Calculated properties

Q: What does r2SCAN meta-GGA give for Sr2Mg15In2 [R-3m]?
A: The maximum ρλ over the transport axes is 30.0 ×10⁻¹⁶ Ω m².